RPBE on rescaled r2SCAN geometries gives the Cu-C pair (Cu on Ru's site and interstitial C) in RuAl (Pm-3m) (CsCl type structure, 108-site supercell, 3.73 Å apart, sharing 1 host neighbour, C beside 2 Al and 4 Ru) (remark: not checked against measurements) a binding energy (positive for attraction) of -0.138 eV.
r²SCAN predicts that the Al_Mo-H_i pair in molybdenum (Im-3m) (108-site supercell, 2.83 Å apart, sharing 2 host neighbours, H beside 4 Mo) (remark: not checked against measurements) has a binding energy (positive for attraction) of 0.103 eV.